Computed values

Q: What does HSE06 on r2SCAN geometries give for an O atom (bonded to 2 In and 1 Zn at 2.02 to 2.05 Å) in amorphous In-Ga-Zn oxide (In:Ga:Zn = 5:1:3) (defect-free, quenched sample 5) (remark: such values missed their lab check; a learned potential made the glass; the sign means little, as η is near 1)?
A: The ¹⁷O C_Q is 4.31 MHz.

Task: estimate the r2SCAN result for an O atom (bonded to 3 Ga at 1.85 to 1.95 Å) in amorphous In-Ga oxide (In:Ga = 1:5) (defect-free, quenched sample 3) (remark: such values missed their lab check; a learned potential made the glass).
Answer: ¹⁷O C_Q 7.27 MHz and asymmetry ηQ of the quadrupole coupling tensor 0.39

Q: What does r2SCAN give for an O atom (bonded to 3 Ga; 2.84 Å from the defect) at an O vacancy (charge 0; the missing O was bonded to 1 In and 2 Ga; nearest metals In at 1.3 Å, Ga at 1.6 Å, In at 3.5 Å, Ga at 3.5 Å and Ga at 3.5 Å) in a-In-Ga-O (cation ratio In:Ga = 1:1) (remark: such values missed their lab check; a learned potential made the glass; includes a lasting rearrangement of the glass)?
A: The ¹⁷O C_Q is 5.75 MHz and the asymmetry ηQ of the quadrupole coupling tensor is 0.27.

Task: estimate the LAK on r2SCAN geometries result for an O atom (bonded to 2 In, 1 Ga and 1 Zn; 2.44 Å from the defect) at interstitial H (charge -1; as H on metal; nearest metals Zn at 1.9 Å, In at 1.9 Å, Zn at 2.1 Å, Zn at 2.2 Å and In at 3.4 Å) in a-In–Ga–Zn–O with cation ratio In:Ga:Zn = 2:1:3 (remark: such values missed their lab check; a learned potential made the glass; usually not the lowest form at this charge; includes a lasting rearrangement of the glass).
Answer: ¹⁷O C_Q -3.14 MHz